Calculated properties

According to r2SCAN+rVV10, a surface Ru atom (bonded to 9 Ru, and to C of the adsorbate; 1.1 Å below the adsorbate-free surface's top heavy atom) beside reacted W(CO)6 (split into C5O5W (on Ru) and CO (on Ru)) on Ru(0001) with a quarter monolayer of atomic oxygen adsorbed at hcp hollows in a (2×2) arrangement (adsorbate coverage of 0.99 per nm²) (remark: other products may be lower) has a shortest bond length Ru-Ru of 2.68 Å, a longest bond length Ru-Ru of 2.72 Å and a bond length Ru-C (to the adsorbate) of 1.89 Å.